Compound & Symmetry & System & Method & Remark & Result & experiment \\
\hline
LiFeCl₄ & #82 & (100)-oriented surface, film thickness 8.4 Å & HSE06 hybrid DFT & - & electron affinity 5.36 eV & - \\
ZrIr₂Cu & #123 & - & HSE06 hybrid DFT & - & density of states within about 0.4 eV of the Fermi level 0.574 states/eV per atom & - \\
Pd₂AgCu₃ & #123 & (101)-oriented surface, film thickness 5.7 Å & r²SCAN+rVV10+SOC & - & density of states within about 0.2 eV of the Fermi level 0.331 states/eV per atom & - \\
Zr2Nb2Pd & I4/mmm & (101) surface, 6.5 Å film & DFT (PBEsol) & - & work function 3.44 eV & - \\
NbIrCo₄ & #216 & neutral Ir vacancy defect (Vac_Ir), supercell of 24 atoms & r2SCAN meta-GGA & - & mean outward shift of the defect site's first shell of neighbours 0.007 Å; largest shift of a host atom 0.027 Å & - \\
HfTaB4 & P6/mmm & (11-20) surface, 9.3 Å film & HSE12s+SOC & - & calculated band gap 0.00 eV & - \\
Sn₂MnTe₄ & #12 & (100)-oriented surface, film thickness 6.8 Å & HSE12 & doubtful: this k-mesh is coarse for a metal & work function 4.44 eV & - \\
SnMoTe₄ & #187 & neutral Sn interstitial (Snᵢ), supercell of 24 atoms & HISS & - & density of states within about 0.4 eV of the Fermi level 0.259 states/eV per atom & - \\
Ca₂Pd₃ & #127 & (100)-oriented surface, film thickness 10.5 Å & r2SCAN meta-GGA & - & work function 3.04 eV & - \\
Ta₃MoAs₄P₄ & #8 & substitutional Pb on the Ta site (Pb_Ta) (next to 5 As, 3 P and 3 Ta), sublattice concentration 1/9 & DFT (PBEsol) & - & substitution energy 4.58 eV & - \\
rutile-type silica & - & (100)-oriented surface, film thickness 8.4 Å & BKS (force field) & - & surface energy 3.04 J/m² & SiO2 (amorphous, fused silica): mean surface energy 0.3 J/m² (approximate, solid-vapour) \\
Hf₄CuP & #124 & substitutional Zn on the Cu site (Zn_Cu), sublattice concentration 1/4 & HSE12s & - & density of states within about 0.4 eV of the Fermi level 0.672 states/eV per atom & - \\